DFT results

We ran rev-vdW-DF2 on the surface reaction AlH₃Br* + TiBr₃* → TiHBr₃* + AlH₂Br* on the Al-terminated γ-TiAl(110) surface (remark: further bonds break past the saddle) and found that its transition-state Al–H bond length for the bond being broken is 2.17 Å, its H-Ti bond length in the transition state (forming bond) is 2.65 Å, its ν_imag of the transition state (magnitude, slab frozen) is 527 1/cm, its transition-state net Bader charge of the adsorbate is -2.77 e and its zero-point vibrational energy correction to the forward reaction barrier is -0.03 eV.